optB88-vdW run on lead bromide (PbBr₂), two-dimensional (2D) nanosheet, 2L, θ = 180°, Br atop Pb finished: conduction band minimum below the vacuum level = 4.44 eV